Computed values

formula	case	functional	remark	log10 of the rate constant of crossing the barrier in s⁻¹ (from the adsorbed state, 300 °C)	log10 of the rate constant of crossing the barrier in s⁻¹ (from the adsorbed state, 400 °C)	log10 of the rate constant of crossing the barrier in s⁻¹ (from the adsorbed state, 500 °C)
clean Ge(001)-2×1	reaction InCl3(g) → InCl2* + Cl* (dissociative adsorption; the two halves go to neighbouring atoms of two dimers in one row) at whichever two nearby dimer atoms give the lowest path (bare Ge and bare Ge), 2.56 nm² cell	transition-state theory on rev-vdW-DF2//r2SCAN+rVV10	r2SCAN+rVV10 missed its lab check on barriers; a lower path may exist; a state with two lone dangling bonds may have a lower, spin-polarized form; the saddle may be that of another motion	9.9	10.3	10.7